We ran DFT-r2SCAN on SrTiO3 [Pm-3m, no. 221] (cubic perovskite structure, relaxed shear deformation along [1-10] on (110)) (remark: this method missed its lab check; in r2SCAN the structure is unstable, or nearly so, even before it's strained; earlier instabilities weren't tested) and found that its ideal shear strength (first peak of the true stress) is 23.3 GPa.
When the reaction O-H* + MoO2Cl2 → O-MoO2Cl* + HCl at a full inhibitor layer of iodoethane (bound by EtI + H* → C2H5* + HI; 4.5 per nm²) on a-Al2O3 (7.2 OH/nm²) (1.11 nm² surface unit cell, gas-phase pressure of 10 Pa) is calculated with transition-state theory on ωB97M-V//r2SCAN+rVV10 (remark: not checked against measurements; a higher saddle may lie on the way; an unconfirmed saddle; one patch of a glass that a learned potential made; the slab has a lower form; with estimated vibrations), the Arrhenius activation energy of the reaction from the adsorbed state (400 °C) is 0.56 eV, the log10 of the rate constant of the reaction from the adsorbed state in s⁻¹ (400 °C) is 9.0, the log10 of the reverse rate constant in s⁻¹ (400 °C) is 12.4 and the log10 of the reaction probability per collision (400 °C) is -1.2.
When the gas-phase DEA reaction TiH3Cl + e⁻ → TiH2Cl⁻ + H is calculated with CCSD(T)//ωB97X-D3(BJ) (remark: not checked against measurements), the thermochemical threshold energy at 0 K is 0.90 eV.
We ran r2SCAN+rVV10 on tetragonal (P42/nmc) HfO2 with Al on 6.25% of the cation sites, Si on 3.12% of the cation sites and compensating vacancies on 1.56% of the O sites (stress-free, one quasi-random Hf29Al2SiO63 cell) (remark: this method missed its lab check; the tetragonal cell is distorted, and is tetragonal only on average) and found that its energy relative to the polar Pca21 phase is -30.1 meV per formula unit.
When the gas-phase diatomic LaCl dissociating to La + Cl is calculated with r2SCAN-D4//ωB97X-D3(BJ) (remark: not checked against measurements; includes a large, rough spin-orbit shift; a ground state's spin is unsure; an atom's spin-orbit lowering may be too small), the bond dissociation energy at 0 K is 5.11 eV.
We ran LAK on r2SCAN geometries on a Zn atom (bonded to 4 O at 1.90 to 2.01 Å) in InGaZnO4 with an amorphous structure (quenched structure 6, no defects) (remark: such values missed their lab check; a learned potential made the glass) and found that its quadrupole coupling C_Q of ⁶⁷Zn is -20.6 MHz.
When the gas-phase dissociative electron attachment e⁻ + TaO(OMe)2 → TaO(OMe)⁻ + OCH3 is calculated with ωB97M-V//ωB97X-D3(BJ) (remark: not checked against measurements), the thermochemical threshold energy at 0 K is 3.87 eV.
We ran DFT-r2SCAN on an O atom (bonded to 2 In and 2 Zn; 3.06 Å from the defect) at an O vacancy (charge 0; the missing O was bonded to 2 In and 1 Zn; nearest metals Zn at 1.7 Å, In at 1.7 Å, In at 2.1 Å, In at 3.2 Å and In at 3.4 Å) in amorphous InZnO_x (In/Zn = 1/1) (remark: not checked against measurements; a learned potential made the glass; with the core hole its sign may differ) and found that its initial-state O 1s binding-energy shift (relative to its element's mean in the defect-free film) is 0.31 eV and its initial-state O 1s binding-energy shift (relative to the same atom without the defect) is 0.14 eV.
We ran DFT (LDA) on Lu-doped wurtzite Al0.67Sc0.33N with Lu on 16.7% of cation sites (fully relaxed, single Al24Sc16Lu8N48 SQS) (remark: the same calculation in r2SCAN+rVV10 missed its lab check) and found that its electromechanical coupling kt² is 40.5 %.
When CF2 on low-cristobalite SiO2(101) with OSiMe3 and OH densities of 2.4 and 2.4 per nm², respectively (molecular adsorption, coverage 0.61 nm⁻²) is calculated with r2SCAN+rVV10 (remark: not checked against measurements; one of several forms of this termination; at best metastable, as a reacted form is lower in r2SCAN+rVV10), the adsorption energy (negative if bound) is -0.42 eV.
When the ligand transfer Cl* + HCOOH → HCOO* + HCl, which hands HCOO to a top Zn atom (originally bonded to 4 Cl) on (100) crystal face of the δ form of ZnCl2 (1.82 nm² surface cell) is calculated with r2SCAN+rVV10, the O-Zn distance at the transition state (a bond that the reaction forms) is 1.93 Å, the H-Cl distance at the transition state (a bond that the reaction forms) is 1.39 Å, the H-O distance at the transition state (a bond that the reaction breaks) is 1.47 Å, the Cl-Zn distance at the transition state (a bond that the reaction breaks, shorter of two) is 2.53 Å, the Cl-Zn distance at the transition state (a bond that the reaction breaks, longer of two) is 5.21 Å and the lower bound on the transition state's imaginary frequency is 265 cm-1.
When the gas-phase dissociative electron attachment e⁻ + InMe2(CH2Ph) → InMe2 + CH2Ph⁻ is calculated with PBE0-D3(BJ)//ωB97X-D3(BJ) (remark: not checked against measurements), the thermochemical threshold energy at 0 K is 1.32 eV.
When interstitially incorporated Zn in amorphous Ti42C17N41 (relaxed from the largest voids, site-averaged) is calculated with PBEsol on r2SCAN geometries (remark: not checked against measurements; a learned potential made the glass), the solution energy (against bulk Zn) is 0.29 eV.
We ran r2SCAN+rVV10 on a Hf atom (in Cl2H2HfN; bonded to N and 2 Cl, and to 4 N of the surface) of the adsorbed product of the step N-HfCl3* + NH3 → N-HfCl2(NH2)* + HCl (earlier: HfCl4 binds at N-H and loses Cl as HCl) on β-Si3N4 (0001) with surface densities of 6.0 nm⁻² for NH2 and 6.0 nm⁻² for NH (surface coverage 0.67 nm⁻²) (remark: the product may have lower forms) and found that its bond length Hf-N is 2.11 Å, its shortest bond length Hf-Cl is 2.50 Å, its longest bond length Hf-Cl is 2.54 Å, its shortest bond length Hf-N (to the surface) is 2.11 Å, its longest bond length Hf-N (to the surface) is 2.55 Å and its height above the adsorbate-free surface's top heavy atom is 0.6 Å.
We ran DFT-HSE06 on Hf on C's site in 3C-SiC [F-43m] and found that its distance from the Hf atom to its nearest neighbour, Si (charge +4) is 2.38 Å, its displacement of the Hf atom from the lattice site (charge +4) is 1.10 Å, its distance from the Hf atom to its nearest neighbour, C (charge +3) is 2.14 Å, its displacement of the Hf atom from the lattice site (charge +3) is 1.29 Å, its distance from the Hf atom to its nearest neighbour, C (charge +2) is 2.15 Å and its displacement of the Hf atom from the lattice site (charge +2) is 1.31 Å.
We ran RPBE at r2SCAN's lattice on a C dopant on an O site complexed with a C dopant on an O site (C_{O}–C_{O}) in bixbyite In2O3 (charge +4, C1 symmetry, local vibrational mode: the 2nd highest of 6 found about its light atoms) (remark: its lab check passed, but had no case like this; further local modes may be missing) and found that its harmonic wavenumber is 1174 cm-1.